Computed values

Compound, Space group, System, Method, Remark, Result
B-tantalum(V) oxide, -, Cr at the Ta position (Cr_Ta), r²SCAN with HSE06 band edges, a charge may not be stable; such peaks were too low in GaN; this method missed its lab check on levels, emission maximum assuming radiative electron capture by a center of charge -1 1.33 eV
Cu1 Ga1 Hf1, "P63/mmc, hexagonal", cell and coordinates from the r²SCAN meta-GGA, LAK + Boltzmann transport with a constant relaxation time, the same calculation in r2SCAN missed its lab check on Hall coefficients for a constant mean free path; the lattice has imaginary phonons at 295 K in one or more functionals, weak-field ordinary Hall coefficient at 295 K with the magnetic field along the a axis 0.310 ×10⁻¹⁰ m³/C; ordinary Hall resistivity per unit field ρH/B at 295 K for weak B along c (negative for electron-like conduction) 4.99 ×10⁻¹⁰ m³/C; orientationally averaged weak-field ordinary Hall coefficient at 295 K 1.87 ×10⁻¹⁰ m³/C
graphite(0001), -, "one impact of a neutral 14 eV Ar atom, incident at 45° from the normal, on a line that passes 1.42 Å from C at the top and 0.43 Å from C at the top, slab at 0 K, at the moment of the greatest force on the projectile", r²SCAN+rVV10 on r²SCAN geometries, "not checked against measurements; one trajectory, not a mean", E_pot relative to the resting slab plus the isolated projectile 4.14 eV
gaseous Mn(CO)⁺, -, "septet, cation of: carbonylmanganese", ωB97X-D3(BJ), -, zero-point energy EZP 0.176 eV
O⁻ + AlF⁺ ion-pair channel of gas-phase AlOF under electron impact, -, -, r²SCAN-D4//ωB97X-D3(BJ), not checked against measurements, "Eth (thermochemical, 0 K) 12.26 eV"
LuB12 (lutetium dodecaboride), "Fm-3m, cubic", cell and coordinates from the r²SCAN meta-GGA, r²SCAN+SOC, -, Sharvin conductance per unit area through the (001) plane 0.362 ×10¹⁵ S/m²; Sharvin conductance per unit area through the (110) plane 0.413 ×10¹⁵ S/m²; Sharvin conductance per unit area through the (111) plane 0.424 ×10¹⁵ S/m²
gaseous TiCpCl3⁺, -, "doublet, cation of: trichloro(cyclopentadienyl)titanium", ωB97X-D3(BJ), -, lowest integrated spin density on a single Cl atom (Hirshfeld partitioning) 0.03; most positive spin population of an individual chlorine atom from Hirshfeld analysis 0.17
aqueous [Bi(C4H4O6)(H2O)5]⁺, -, "distorted pentagonal bipyramidal, singlet, ligand bound by 1 alcohol O and 1 carboxyl O, protonated at alcohol O and carboxyl O; ligand, in any protonation state: L-tartrate", ωB97M-V/SMD//B3LYP-D4 with no outer waters, -, IAO partial charge of Bi 1.76 e; intrinsic atomic orbital charge on the L-tartrate ligand -1.25 e; mean IAO partial charge on the H₂O ligands 0.10 e; maximum hydrogen IAO charge 0.437 e
ordered Hf0.5Zr0.5O2, "Pc, monoclinic", "hafnium–oxygen divacancy (V_Hf–V_O), polar orthorhombic phase, Hf and Zr in alternate (001) planes, charge -3, spin 1/2, on the O site with 2 Hf and 1 Zr at a mean 2.11 Å, about C1 symmetry, nucleus: Zr with 6 O at 2.02 to 2.28 Å, with the most spin", DD-PBE0 on HSE06 geometries, "hardly checked against measurements for such a metal; much of the isotropic part may be the PAW potential's error; the isotropic part is numerically unsure by about 3 MHz; the orbital term is left out, and may be large; the isotropic part lacks core polarization", a_iso(⁹¹Zr) -115 MHz
rock-salt zirconium mononitride, "Fm-3m, cubic", Ag at the Zr position (Ag_Zr), PBEsol, not checked against measurements, formation energy relative to the unstrained crystal at -1.5% hydrostatic volume strain 58 meV; formation energy relative to the unstrained crystal at +1.5% hydrostatic volume strain -60 meV; change in defect formation energy at -2% biaxial strain in the (001) plane 81 meV; change in defect formation energy at +2% biaxial strain in the (001) plane -172 meV; change in defect formation energy at -1% strain under uniaxial stress along [100] 18 meV; change in defect formation energy at +1% strain under uniaxial stress along [100] -34 meV
aqueous-phase ligand substitution step [Sn(OH)6]²⁻ + H2O2 ⇄ [Sn(HO2)(OH)5]²⁻ + H2O, -, "ligand, in any protonation state: peroxide", PBE0-D3(BJ)/SMD//B3LYP-D4 with no outer waters, "not checked against measurements, and ωB97M-V/SMD's mean absolute error on binding constants is 8.1 log units", logarithmic equilibrium constant log K at 25 °C 2.6
layered hexagonal (held flat) Ga0.75Sc0.25N with Gd on 2.08% of the cation sites, -, "stress-free, one quasi-random Ga35Sc12GdN48 cell", HSE06 on r²SCAN+rVV10 geometries, this method missed its lab check; 4f levels left out, calculated Eg (counting any defect levels) 2.69 eV
atomic Cl on Cl-precovered Mo(110) (5.3 Cl/nm²), -, 1.12 nm² surface supercell, r²SCAN+rVV10//rev-vdW-DF2, "the same calculation in rev-vdW-DF2 missed its lab check on clean surfaces; the layer rearranges into a higher form than its reference, and a lower one may exist", adsorption energy (negative values indicate binding) -3.99 eV; ΔΔE_ads vs. clean surface (positive = weaker binding) 0.58 eV
"amorphous mixed oxide of indium, gallium and zinc in the atomic proportions 2:1:2", -, "In atom (bonded to 5 O at 2.07 to 2.51 Å), quenched, defect-free, sample ID 3", r²SCAN with semicore states, "such values missed their lab check, which had only other elements; a learned potential made the glass; the sign means little, as η is near 1", nuclear quadrupole interaction constant C_Q(¹¹⁵In) -232 MHz
bare α-Al2O3(0001), -, "ligand transfer O* + Hhfac → O-H* + hfac*, which hands hfac to a top Al atom (originally bonded to 3 O), 1.37 nm² cell", r²SCAN+rVV10, not checked against measurements; a barrierless path may exist; a higher saddle may lie on the way; a lower path may exist; the saddle covers only a later part of the step; the saddle covers only part of the step; the saddle may be that of another motion, reverse activation energy 0.06 eV
a shorted capacitor of wurtzite Al0.67Sc0.33N (0001) between Nb(110) electrodes, -, "8 cation planes thick, ordered alloy with zigzag chains of the rarer cation, bcc Nb strained to fit the film, abrupt single-domain model, at the interface that the polarization points away from", r²SCAN+rVV10, not checked against measurements; the electrode is strained by up to 5.1%, out-of-plane separation Δz between the film's outermost cations and the electrode's terminating plane 2.51 Å; corrugation of the electrode plane nearest the film 0.44 Å; total Bader charge in the interface-side half of the electrode slab 4.73 e/nm²; mean N Bader charge (outermost N sites of the film) -2.12 e; maximum N–cation rumpling at the film's termination (positive for N outward) 0.88 Å
an O vacancy near the interface of Si4O5N2 on Si(001), -, "4.3 Å into the amorphous Si4O5N2 from interface 1, at a site bonded to 2 Si", HISS, one site in one model; one charge is only metastable; the same calculation in HSE06 missed its lab check, Fermi energy relative to the Si VBM at which charge states +2 and 0 are equally stable -1.00 eV; Fermi energy relative to the Si VBM at which charge states +1 and 0 are equally stable -2.04 eV
CsCl-type YAl, -, cell and coordinates from the r²SCAN meta-GGA, LAK + Boltzmann transport with a constant relaxation time, the same calculation in r2SCAN missed its lab check on Hall coefficients for a constant mean free path, ordinary low-field Hall coefficient RH at 295 K (negative for electrons) -6.11 ×10⁻¹⁰ m³/C
Al(CH3CH(CH3)O) adsorbed on Al-terminated Al3Ti(110), -, -, RPBE//rev-vdW-DF2, the same calculation in rev-vdW-DF2 missed its lab check, "reaction energy to form it from solid aluminum and gaseous CH4, H2O and H2 1.68 eV"
dissociative electron capture by gaseous CHF2CH2 to give CHF2CH + H⁻, -, "parent molecule: 2,2-difluoroethyl radical", B2GP-PLYP-D3(BJ)//ωB97X-D3(BJ), not checked against measurements, "Eth (thermochemical, 0 K) 4.18 eV"
the gas-phase reaction BBr3(NMe3) → BBr3 + NMe3, -, -, ωB97M(2)//PBE0-D3(BJ), this method missed its lab check, "bond dissociation enthalpy, ΔH_298 144.9 kJ mol⁻¹"
Sb in place of one N atom in the top plane of the TiN(100) surface, -, optimized geometry has Sb off its nominal site, r²SCAN+rVV10 on rescaled rev-vdW-DF2 geometries, "the same calculation in rev-vdW-DF2 missed its lab check on pure metals; reference state: run without spin, though it may be magnetic", segregation energy relative to the equivalent site 4.3 Å below the surface (negative if this site is favored) -10.36 eV
an isolated pair of neutral Mo and Te atoms, -, "lowest electronic state found, relative to the separate atoms", scalar-relativistic Hartree-Fock, not checked against measurements, interaction energy at a separation of 2.4 Å -0.232 eV
an adatom of Ti on free-standing monolayer WS2 (2H) under 4% biaxial tension, -, -, dielectric-dependent range-separated hybrid r²SCAN, such values missed their lab check, ε(2+/1+) − Ev 0.17 eV; Ec − ε(2+/1+) 1.74 eV; vacuum-aligned ε(+2/+1) -6.00 eV; ε(1+/0) − Ev 0.80 eV; Ec − ε(1+/0) 1.11 eV; vacuum-aligned ε(+1/0) -5.37 eV